Simulation summary

At the HISS level, V_O defect in the interface region of a-La₂O₃ on a-SiO₂ (5.8 Å from interface 2 in a-SiO₂, coordinated by 2 Si, EF at the a-La₂O₃ VBM, chemical potential referenced to O₂ molecules) (remark: one site in one model; not checked against measurements) shows a formation energy (q = +1) of 4.41 eV and a formation energy (q = 0) of 6.27 eV.

According to HSE06 hybrid DFT, an O vacancy near the interface of HfO2 on GaN(0001) (3.7 Å into the amorphous HfO2 from interface 1, the Ga face, (0001), of GaN against HfO2, at a site bonded to 3 Hf, Fermi level at the VBM of GaN, against O2 molecules) (remark: one site in one model; not converged with the cell's size; not checked against measurements) has a formation energy (q = +1) of 2.14 eV.

According to rev-vdW-DF2, AlClF on the Al-terminated (110) surface of D0₂₃ ZrAl₃ (remark: this method missed its lab check) has an E_f (vs. Al(s), HCl(g), HF(g), H₂(g)) of -3.66 eV.

At the RPBE//rev-vdW-DF2 level, SiH₂Cl on iPr-dad-precovered Ni/Si-terminated NiSi(111) (0.6 iPr-dad/nm²) (1.54 nm² cell, iPr-dad: 1,4-diisopropyl-1,4-diazabutadiene) (remark: the same calculation in rev-vdW-DF2 missed its lab check on clean surfaces) shows a formation energy referenced to gas-phase SiH₄, HCl and H₂ of -1.21 eV.

At the rev-vdW-DF2 level, Co(CH₃N(CH₂)CH₂CH₂N(CH₃)CH₃)Cl₂(ads) on CoSi₂(110) terminated by a mixed Co/Si layer (remark: this method missed its lab check; some starts fell apart, so it may be short-lived) shows a ΔEf (vs. Co(s), CH₄(g), NH₃(g), HCl(g), H₂(g)) of 2.47 eV.

At the r2SCAN meta-GGA level, gallium interstitial close to the amorphous Al₂O₃/amorphous InGaZn₄O₇ interface (4.7 Å into the amorphous Al2O3 from interface 1, bonded to 5 O at charge +3, bonded to 1 Al + 2 O at charge +1, Fermi level at the VBM of amorphous InGaZn4O7, against α-Ga) (remark: one site in one model; not checked against measurements) shows a formation energy (q = +1) of -0.88 eV.

At the HSE06 (relaxed in HSE06) level, one water molecule incorporated either molecularly or dissociatively (two OH) in amorphous GaZnO of composition Ga:Zn = 1:2 (at a site beside a void where it rests at charge 0 as two hydroxyls, with O bonded to Ga at 1.98 Å, Zn at 2.06 Å, Zn at 2.11 Å, and O bonded to Zn at 2.03 Å, Zn at 2.08 Å, Zn at 2.09 Å, Fermi level at the conduction band minimum, against water vapour) (remark: a learned potential made the glass; not checked against measurements, and a related check on crystals missed; without dispersion; one site in one model) shows a defect formation energy, q = 0 of -1.22 eV.

At the RPBE//rev-vdW-DF2 level, SiH₂I on Si-terminated NiSi₂(111) with 6.1 I atoms per nm² preadsorbed (A = 1.15 nm²) (remark: the same calculation in rev-vdW-DF2 missed its lab check on clean surfaces) shows a formation energy referenced to gas-phase SiH₄, HI and H₂ of 0.34 eV and a weakening of adsorption relative to the clean surface (positive if weaker) of 1.27 eV.

At the r2SCAN meta-GGA level, interstitial O near the interface of SiO₂ on the polar faces of 4H-SiC (2.2 Å into the 4H-SiC from interface 2, the C face, (000-1), of 4H-SiC against SiO2, bonded to 3 Si at charge +2, bonded to 1 C + 2 Si at charge -2, Fermi level at the VBM of 4H-SiC, against O2 molecules) (remark: one site in one model; involves a charge that breaks a bond of the interface's own; not checked against measurements) shows a formation energy (q = -1) of 1.98 eV and a formation energy (q = -2) of 4.56 eV.

At the r2SCAN+rVV10//rev-vdW-DF2 level, CH₃CHOH adsorbed on Ru(0001) with an F precoverage of 11.8 nm⁻² (A = 1.02 nm²) (remark: the same calculation in rev-vdW-DF2 missed its lab check on clean surfaces; includes a transfer of charge that depends on the cell, and is probably overstated) shows a formation energy referenced to gas-phase CH₄, H₂O and H₂ of 0.76 eV.

At the r2SCAN meta-GGA level, N replacing O near the interface of an amorphous HfO₂ layer on amorphous InGa₃Zn₂O₈ (2.3 Å into the amorphous InGa3Zn2O8 from interface 1, at a site bonded to 2 Ga + 1 In, Fermi level at the VBM of amorphous InGa3Zn2O8, against N2 molecules and O2 molecules) (remark: one site in one model; includes a wider rearrangement of the stack; not converged with the cell's size; its depth differs with its charge; not checked against measurements) shows a formation energy (q = +5) of -1.17 eV and a formation energy (q = +4) of -0.98 eV.

According to HSE06 hybrid DFT, Ga-on-Si substitution near the Si₃N₄/polar Al₀.₂₅Ga₀.₇₅N interfaces (5.6 Å into the amorphous Si3N4 from interface 1, the metal face, (0001), of Al0.25Ga0.75N against Si3N4, at a site bonded to 4 N, Fermi level at the VBM of Al0.25Ga0.75N, against α-Ga and Si) (remark: one site in one model; includes a wider rearrangement of the stack; a hybrid's energy for a metal is a doubtful reference; not checked against measurements) has a formation energy (q = +1) of 0.40 eV.

At the r2SCAN meta-GGA level, V_Ga near the SiO₂/GaN(11̄00) interface (3.4 Å into the GaN from interface 2, at a site bonded to 4 N, Fermi level at the VBM of GaN, against α-Ga) (remark: one site in one model; a broken-symmetry spin state; not checked against measurements) shows a formation energy (q = +1) of 7.37 eV.

According to HSE06 hybrid DFT, oxygen interstitial close to the amorphous SiO₂/amorphous InGaZnO₄ interface (1.2 Å into the amorphous InGaZnO4 from interface 1, bonded to 1 In + 1 O at charge +2, bonded to 2 Ga + 1 In at charge -2, Fermi level at the VBM of amorphous InGaZnO4, against O2 molecules) (remark: one site in one model; not converged with the cell's size; not checked against measurements) has a formation energy (q = -2) of 5.23 eV.

At the r2SCAN+rVV10//rev-vdW-DF2 level, NiCl on δ-Ni₂Si(100) in the b < a < c setting, Ni-terminated, precovered with Si (13.4 nm⁻²) (A = 1.05 nm²) (remark: the same calculation in rev-vdW-DF2 missed its lab check on clean surfaces) shows a formation energy E_f with respect to solid nickel and gaseous HCl and H₂ of -1.19 eV and a weakening of adsorption relative to the clean surface (positive if weaker) of 0.26 eV.

At the HSE06 hybrid DFT level, As at the Ga site near the interface of pseudomorphic In₀.₅Ga₀.₅As on an InP(001) substrate (5.2 Å into the In0.5Ga0.5As from interface 1, at a site bonded to 4 As, Fermi level at the VBM of In0.5Ga0.5As, against grey As and α-Ga) (remark: one site in one model; a hybrid's energy for a metal is a doubtful reference; not checked against measurements) shows a formation energy (q = +2) of 1.60 eV, a formation energy (q = +1) of 1.80 eV and a formation energy (q = 0) of 2.27 eV.